DFT results

formula; space group; functional; computed electronic band gap [eV]; measured
CrGeAl2; I4/mmm; r2SCAN-L; 0.00; -
Pd-Au-Ag-Sn compound Pd2AuAgSn4; P-3m1; LAK; 0.00; -
AlSb; R-3m; r²SCAN; 0.00; AlSb (zincblende, F-43m): band gap 1.6 eV (0 K)
Zn3HgS3Se; Amm2; PBEsol+U; 1.10; -